Calculations on Ho3Co8Sn4 (space group P6_3mc, #186) with GGA-PBE yield a volume of 16.9 Å3/atom.